First-principles data

DFT (r2SCAN) run on intermetallic Nb4Ni (Fmmm) finished: C11 = 230 GPa, C12 = 160 GPa, C13 = 144 GPa, C22 = 255 GPa, C23 = 139 GPa, C33 = 266 GPa
r2SCAN+U run on BaCr2Nb2O11 (barium chromium niobium oxide) (C2) finished: m_e* = 9.80 m_0
DFT (r2SCAN) run on Bi2CdRhO6 (bismuth cadmium rhodium oxide) (R3) finished: 6s orbital population per Bi atom (occupied states) = 1.8, Bi 6s-band center vs. E_F (occupied states) = -9.26 eV, 6p orbital population per Bi atom (occupied states) = 1.3, Bi 6p-band center vs. E_F (occupied states) = -4.50 eV, 4d orbital population per Cd atom (occupied states) = 9.9, Cd 4d-band center vs. E_F (occupied states) = -7.81 eV
hybrid DFT (HSE06) run on Ba3AgSi2O8 (C2/m) finished: calculated direct band gap = 1.59 eV
r2SCAN+rVV10 run on Cs6K3AlSb4 (cesium potassium aluminum antimonide) (P6_3/mmc) finished: energy spacing of the two uppermost valence bands = 0.03 eV
DFT (r2SCAN) run on BaInAmO4 (P21/c) finished: average partial charge on barium by Bader partitioning = 1.56 e, average partial charge on indium by Bader partitioning = 1.92 e, average partial charge on americium by Bader partitioning = 2.00 e, average partial charge on oxygen by Bader partitioning = -1.37 e
r2SCAN+rVV10 run on K2Sb2SeS3 (P1) finished: distance between the nearest antimony and sulfur atoms = 2.43 Å, distance between the nearest antimony and selenium atoms = 2.58 Å, distance between the nearest potassium and sulfur atoms = 3.14 Å
r2SCAN+rVV10 run on K(O2)4 (P1) finished: hole effective mass at 18° from [11−1] = 1.1 m_0, hole effective mass at 20° from [111] = 5.0 m_0, hole effective mass at 10° from [1−10] = 17 m_0
DFT (r2SCAN) run on intermetallic ScTi2Zn3 (P4/mmm) finished: average partial charge on scandium by Bader partitioning = 1.42 e, average partial charge on titanium by Bader partitioning = 1.09 e, average partial charge on zinc by Bader partitioning = -1.20 e
DFT (r2SCAN) run on V3MoGa2C2 (P3m1) finished: R(450 nm) = 51 %, R(550 nm) = 47 %, R(633 nm) = 48 %, R(650 nm) = 48 %
DFT (r2SCAN) run on intermetallic PdPtCu6 (P4/mmm) finished: bare plasma frequency ω_pl = 6.78 eV, r.m.s. Fermi speed = 7.48 ×10⁵ m/s, figure of merit ρ_0λ = 9.02 ×10⁻¹⁶ Ω m², lowest plasma frequency ω_p = 6.77 eV, maximum plasma energy ħω_p = 6.79 eV, ρ × λ (best axis) = 8.65 ×10⁻¹⁶ Ω m²
r2SCAN+rVV10 run on HfVSe4 (P2/m) finished: saturation magnetisation μ_0M_s = 0.095 T, spin polarization ratio at the Fermi level = 57 %